Computed values

Task: estimate the scalar-relativistic r2SCAN result for a neutral Pd atom interacting with a neutral Os atom in vacuum (for the lowest state found, signed by the polarity of the osmium end).
Answer: dipole moment at a separation of 1.5 Å 0.19 D, dipole moment at a separation of 1.6 Å 0.50 D, dipole moment at a separation of 1.8 Å -0.02 D, dipole moment at a separation of 2 Å -0.71 D and dipole moment at a separation of 2.2 Å -0.92 D

Q: What does scalar-relativistic r2SCAN give for a neutral Co atom interacting with a neutral Tl atom in vacuum (for the lowest state found, signed by the polarity of the thallium end)?
A: The dipole moment at a separation of 0.8 Å is 0.71 D, the dipole moment at a separation of 0.9 Å is 1.70 D, the dipole moment at a separation of 1 Å is -1.55 D, the dipole moment at a separation of 1.1 Å is -1.48 D, the dipole moment at a separation of 1.2 Å is -0.27 D and the dipole moment at a separation of 1.3 Å is -0.29 D.

Task: estimate the PBE0-D3(BJ) result for gaseous OsO (remark: spin-orbit coupling is treated only roughly; a ground state's spin is unsure).
Answer: total dipole moment 3.24 D, highest occupied molecular orbital (HOMO) energy -6.39 eV, calculated ε_LUMO − ε_HOMO 2.69 eV, ZPE correction to the electronic energy 5.9 kJ/mol, S° at T = 298 K 242 J/(mol K) and harmonic frequency of the strongest IR band 982 cm^-1

Task: estimate the ωB97M-V without VV10//ωB97X-D3(BJ) result for gaseous SnHI3 (name: hydridotriiodotin).
Answer: total dipole moment 0.97 D

Task: estimate the PBE0-D3(BJ) result for gaseous Hf(OMe)4(NCMe) (NCMe: acetonitrile).
Answer: total dipole moment 6.61 D, highest occupied molecular orbital (HOMO) energy -6.90 eV, calculated ε_LUMO − ε_HOMO 6.22 eV, ZPE correction to the electronic energy 554.8 kJ/mol, S° at T = 298 K 650 J/(mol K) and harmonic frequency of the strongest IR band 1226 cm^-1

Q: What does PBE0-D3(BJ) give for gaseous Sr(acac)2 (acac: acetylacetonato)?
A: The total dipole moment is 0.01 D, the highest occupied molecular orbital (HOMO) energy is -6.33 eV, the calculated ε_LUMO − ε_HOMO is 5.25 eV, the ZPE correction to the electronic energy is 586.7 kJ/mol, the S° at T = 298 K is 584 J/(mol K) and the harmonic frequency of the strongest IR band is 1651 cm^-1.

Task: estimate the scalar-relativistic r2SCAN result for a neutral C atom interacting with a neutral Y atom in vacuum (for the lowest state found, signed by the polarity of the yttrium end).
Answer: dipole moment at a separation of 0.9 Å 0.11 D, dipole moment at a separation of 1 Å 2.74 D, dipole moment at a separation of 1.1 Å 2.60 D, dipole moment at a separation of 1.2 Å 4.02 D, dipole moment at a separation of 1.3 Å 4.79 D and dipole moment at a separation of 1.4 Å 5.24 D

Q: What does scalar-relativistic r2SCAN give for a neutral Mn atom interacting with a neutral Hg atom in vacuum (for the lowest state found, signed by the polarity of the mercury end)?
A: The dipole moment at a separation of 2.2 Å is 1.18 D, the dipole moment at a separation of 2.4 Å is 1.01 D, the dipole moment at a separation of 2.6 Å is 0.77 D and the dipole moment at a separation of 2.8 Å is 0.51 D.

Task: estimate the scalar-relativistic r2SCAN result for a neutral B atom interacting with a neutral Mg atom in vacuum (for the lowest state found, signed by the polarity of the magnesium end).
Answer: dipole moment at a separation of 1.3 Å 2.02 D, dipole moment at a separation of 1.4 Å 2.42 D, dipole moment at a separation of 1.5 Å 2.77 D, dipole moment at a separation of 1.6 Å 3.06 D, dipole moment at a separation of 1.8 Å 3.49 D and dipole moment at a separation of 2 Å 1.67 D

Task: estimate the ωB97X-D3(BJ) result for gaseous W(CH2SiH2CH2SiH2Cl)Cl4.
Answer: permanent dipole moment 0.71 D

Q: What does scalar-relativistic r2SCAN give for an isolated pair of neutral In and Hg atoms (lowest electronic state found, positive if the Hg end is positive)?
A: The dipole moment at a separation of 0.4 Å is 1.00 D, the dipole moment at a separation of 0.45 Å is -0.53 D, the dipole moment at a separation of 0.5 Å is -0.76 D, the dipole moment at a separation of 0.6 Å is 0.01 D, the dipole moment at a separation of 0.7 Å is -0.57 D and the dipole moment at a separation of 0.8 Å is -0.84 D.

Task: estimate the scalar-relativistic r2SCAN result for an isolated pair of neutral Cu and Ge atoms (lowest electronic state found, positive if the Ge end is positive).
Answer: dipole moment at a separation of 2 Å -1.04 D